rock-salt TiN in Fm-3m, neutral Ti vacancy, 32-atom cell, Ti-rich by DFT (LDA) (remark: doubtful: it includes the strain energy of another functional's geometry) -> E_form 4.42 eV
rhombohedral GeSb2Se2Te2 in R3m, neutral antimony-on-tellurium antisite defect (6-fold site), relative to the pure elements, supercell of 28 atoms by rev-vdW-DF2 -> E_form -0.48 eV
orthorhombic HfN4TiZr2 in Pmm2, neutral zirconium-on-titanium antisite defect, relative to the pure elements, supercell of 32 atoms by PET-MAD-S 1.6 (machine-learned potential) -> E_form -0.41 eV
zinc-blende InSb in F-43m, neutral H interstitial, 32-atom cell, Sb-rich by PET-OMat-S+D3(BJ) (machine-learned potential) -> E_form 0.88 eV
Ge2SiN4 in R3m, neutral Si vacancy (6-fold site), 28-atom cell, from the pure elements by MACE-MPA-0 (machine-learned potential) -> E_form 8.89 eV
monoclinic Mg4SSe2Te in Cm, neutral vacant sulfur site, relative to the pure elements, supercell of 32 atoms by MACE-MPA-0 (machine-learned potential) -> E_form 4.48 eV
Ge2Si3 in P-1, neutral Ge vacancy (next to 1 Ge and 3 Si), 30-atom cell, Ge-rich by RPBE (remark: doubtful: it includes the strain energy of another functional's geometry) -> E_form 2.81 eV
trigonal CGe2Si3 in P3m1, neutral silicon-on-carbon antisite defect, relative to the pure elements, supercell of 24 atoms by DFT-PBE (remark: doubtful: it includes the strain energy of another functional's geometry) -> E_form -1.66 eV
tetragonal Cu2Sb in P4/nmm, neutral copper-on-antimony antisite defect, antimony-rich, 24 atoms/cell by DFT-PBE -> E_form 0.89 eV
orthorhombic Hf3O8Zr in Pmm2, neutral zirconium-on-hafnium antisite defect (site 1 of 2), relative to the pure elements, supercell of 24 atoms by DFT-PBEsol (remark: doubtful: it includes the strain energy of another functional's geometry) -> E_form -0.03 eV
GaAlN2 in P3m1, neutral Ga vacancy (site 1 of 2), 32-atom cell, from the pure elements by DFT-PBE -> E_form 7.05 eV
monoclinic AgLiP2Y in P2/m, neutral yttrium-on-lithium antisite defect, relative to the pure elements, supercell of 30 atoms by MACE-MPA-0 (machine-learned potential) -> E_form 0.51 eV
CaHfAs2 in R-3m, neutral Ca vacancy, under -0.5% of biaxial strain in the (0001) plane ({111} on the underlying cubic axes), 28-atom cell, from the pure elements by MACE-MPA-0 (machine-learned potential) -> E_form 3.48 eV
orthorhombic O5Ta2 in Cmmm, neutral vacant oxygen site (site 2 of 3), biaxially strained by -1% in the (001) plane, supercell of 28 atoms, tantalum-rich by DFT (r2SCAN) (remark: doubtful: it includes the strain energy of another functional's geometry) -> E_form 1.77 eV
monoclinic Al2GaIn3Sb6 in Cm, neutral vacant antimony site (site 2 of 6), relative to the pure elements, supercell of 36 atoms by PET-MAD-S 1.6 (machine-learned potential) -> E_form 2.96 eV
omega-B2W, neutral vacant boron site (site 3 of 3), boron-rich, 48 atoms/cell by DFT (LDA) (remark: doubtful: it includes the strain energy of another functional's geometry) -> E_form 0.30 eV
hexagonal MoS4Ta in P-6m2, neutral sulfur-on-molybdenum antisite defect, relative to the pure elements, supercell of 24 atoms by DFT-PBEsol (remark: doubtful: it includes the strain energy of another functional's geometry) -> E_form 5.43 eV
A15 GeNb3, neutral hydrogen in an interstitial position, germanium-rich, 32 atoms/cell by DFT-PBE -> E_form -0.29 eV
HfSSe, neutral vacant hafnium site (next to 1 S and 5 Se) in a sheet, relative to the pure elements, supercell of 27 atoms by DFT-PBE -> E_form 6.11 eV
trigonal Cd2MgO4Zn in P3m1, neutral vacant zinc site, relative to the pure elements, supercell of 32 atoms by PET-OMat-S (machine-learned potential) -> E_form 5.50 eV
trigonal S3SeW2 in P3m1, neutral selenium-on-tungsten antisite defect (next to 6 S), relative to the pure elements, supercell of 24 atoms by PET-OMat-S+D3(BJ) (machine-learned potential) -> E_form 5.60 eV
tetragonal Be12Ti in I4/mmm, neutral vacant titanium site, beryllium-rich, 52 atoms/cell by DFT (r2SCAN) -> E_form 2.43 eV
tetragonal Ca3Hg2Sn2Sr in P-4m2, neutral strontium-on-calcium antisite defect (site 2 of 3), relative to the pure elements, supercell of 32 atoms by DFT-PBE -> E_form -0.01 eV
trigonal CdMgO6Zn4 in P3m1, neutral vacant zinc site (site 2 of 4), relative to the pure elements, supercell of 36 atoms by DFT-PBE -> E_form 5.22 eV
triclinic As2GaIn in P1, neutral hydrogen in an interstitial position, relative to the pure elements, supercell of 24 atoms by DFT (r2SCAN) (remark: doubtful) -> E_form 1.62 eV
CSi3 in P-4m2, neutral Si vacancy (next to 2 C), 32-atom cell, Si-rich by PBE+D3 (remark: doubtful: it includes the strain energy of another functional's geometry) -> E_form 0.74 eV
rhombohedral In2PSb in R3m, neutral phosphorus-on-indium antisite defect (next to 3 P and 1 Sb), relative to the pure elements, supercell of 28 atoms by WC (remark: doubtful: it includes the strain energy of another functional's geometry) -> E_form 2.12 eV
SSe7Sn4, neutral vacant tin site (site 4 of 4) in a sheet, relative to the pure elements, supercell of 36 atoms by DFT-PBE -> E_form 3.87 eV
trigonal Al3GaIn2N6 in P3m1, neutral gallium-on-indium antisite defect (site 1 of 2), relative to the pure elements, supercell of 36 atoms by DFT (r2SCAN) (remark: doubtful: it includes the strain energy of another functional's geometry) -> E_form -1.39 eV
WMo3Se8 in P-6m2, neutral Mo vacancy (site 1 of 2), 36-atom cell, from the pure elements by rev-vdW-DF2 -> E_form 5.22 eV
Heusler Co2SnTi, neutral tin-on-titanium antisite defect, relative to the pure elements, supercell of 32 atoms by r²SCAN+rVV10 (remark: doubtful: it includes the strain energy of another functional's geometry) -> E_form 2.81 eV
rock salt CHf, neutral hydrogen in an interstitial position, relative to the pure elements, supercell of 32 atoms by DFT-PBE -> E_form 0.85 eV